When V_Ca^{0} in monoclinic CaTiSiO5 (calcium titanium silicate) (C2/c) (32-atom simulation cell) is calculated with HSE06 (remark: doubtful: a missing or small moment may come from starting with too little spin, or none), the calculated largest spacing between adjacent energy levels near the Fermi level is 4.284 eV, the calculated energy gap between occupied and unoccupied states is 0.000 eV, the total spin moment per cell is 0.000 μB and the maximum local spin moment is 0.004 μB.
We ran GGA-PBEsol on Sn_Te^{0} (site 1 of 3) in monoclinic PtSnS2Te2 (Cm) (24-atom simulation cell) and found that its average outward movement of the atoms coordinating the defect site is -0.015 Å and its greatest distance moved by any host atom is 0.337 Å.
When the monoclinic Rh3LiNa2O6(010) surface (C2/m) (film 9.4 angstroms in thickness) is calculated with revPBE (remark: doubtful: it includes the strain energy of another functional's geometry), the E_surf is 1.54 J/m².
When Bi substituting for S (site 1 of 3) in SnTi2S6 (P-3m1) (4.17% Bi) is calculated with PBE+D3(BJ) (remark: doubtful), the total spin moment per cell is 0.368 μB and the maximum local spin moment is 0.065 μB.
We ran WC on Hf_Zr in orthorhombic ZrO2 (zirconium dioxide) (Ccce) (+1.5% (110) epitaxial strain, dopant fraction 1/8) and found that its calculated largest spacing between adjacent energy levels near the Fermi level is 3.951 eV and its calculated energy gap between occupied and unoccupied states is 3.951 eV. Experiment gives ZrO2 (phase not stated) a band gap of 5.8 eV (gate oxide).
We ran SCAN on V_Si^{0} (10-fold site) in orthorhombic Ta2ZrSi6 (C222) (36-atom simulation cell) and found that its electronic density of states near the Fermi level (within about 0.4 eV) is 0.306 states/eV per atom.
When S_Cl in cubic Cs2PtCl6 (cesium chloroplatinate) (Fm-3m) (substituted fraction x = 1/24) is calculated with LDA, the total spin moment per cell is 1 μB and the maximum local spin moment is 0.813 μB.
We ran PW91 on rhombohedral Pt3AlLa2 (R-3m) (remark: doubtful: it includes the strain energy of another functional's geometry) and found that its mixing enthalpy with respect to Fd-3m LaAl2 and Fd-3m LaPt2 is -130.1 meV atom⁻¹.